Simulation summary

Q: What does r2SCAN+rVV10 with the gap of HSE06, with independent particles give for hexagonal zinc monoselenide?
A: The maximum principal index of refraction at λ = 1550 nm is 2.48.